Simulation summary

With Stillinger-Weber (force field), we obtain for Cd4ZnSe5 [I-4m2] (+1.6% uniaxial strain along [001]) a strain-induced change in total energy of 1.371 meV/atom and a σ (uniaxial, tension positive) of 1.042 GPa. Calculations on w-InN (-3.6% biaxial strain in the (11-20) plane) with DFT-PBEsol yield a strain-induced change in total energy of 26.28 meV/atom and an average in-plane normal stress (+ tensile, − compressive) of -7.147 GPa. Calculations on K4BePAs [R3m] (+2.25% shear strain between [1-100] and [0001]) with PET-MAD-S 1.6 (machine-learned potential) yield a strain-induced change in total energy of 0.251 meV/atom and a τ$_{shear}$ of 0.108 GPa. With PET-MAD-S 1.6 (machine-learned potential), we obtain for rhombohedral Sb [R-3m] (+2.25% biaxial strain in the (0001) plane) a strain-induced change in total energy of 7.416 meV/atom and an average in-plane normal stress (+ tensile, − compressive) of 1.652 GPa. Calculations on InAlO$_{3}$ [No. 161] (+1% biaxial strain in the (11-20) plane, other dimensions held) with MACE-MPA-0+D3(BJ) (machine-learned potential) yield a strain-induced change in total energy of 2.426 meV/atom and an average in-plane normal stress (+ tensile, − compressive) of 3.683 GPa. Calculations on NbMo$_{2}$N$_{3}$ [No. 187] (+1% biaxial strain in the (10-10) plane) with PET-OMat-S (machine-learned potential) yield a strain-induced change in total energy of 4.532 meV/atom and an average in-plane normal stress (+ tensile, − compressive) of 6.722 GPa. Calculations on β-Ta$_{2}$N (+1.2% uniaxial strain along [0001]) with PET-OMat-S (machine-learned potential) yield a strain-induced change in total energy of 1.609 meV/atom and a σ (uniaxial, tension positive) of 3.277 GPa. Calculations on Hf$_{2}$ZrTiS$_{8}$ [No. 10] (+1.5% uniaxial strain along [010]) with PBE+D3(BJ) yield a strain-induced change in total energy of 1.944 meV/atom and a σ (uniaxial, tension positive) of 1.969 GPa. With DFT (r2SCAN), we obtain for a sheet of SnGeBi4Te8 (+1.2% biaxial strain in its plane) a strain-induced change in total energy of 2.009 meV/atom and a mean normal membrane stress (tension positive) of 1.203 N/m. With DFT (LDA), we obtain for Ga4TeSeS2 [No. 156] (under biaxial strain of -1% in the (0001) plane) a strain-induced change in total energy of 1.763 meV/atom and an average in-plane normal stress (+ tensile, − compressive) of -1.223 GPa. Calculations on K10N3I [P-6m2] (+2.4% uniaxial strain along [0001]) with CHGNet 0.3.0+D3(BJ) (machine-learned potential) yield a strain-induced change in total energy of 1.330 meV/atom and a σ (uniaxial, tension positive) of 0.484 GPa. Calculations on MgZnW$_{2}$O$_{8}$ [No. 3] (+3% biaxial strain in the (001) plane) with PET-OMAD-S (machine-learned potential) yield a strain-induced change in total energy of 12.84 meV/atom and an average in-plane normal stress (+ tensile, − compressive) of 5.800 GPa.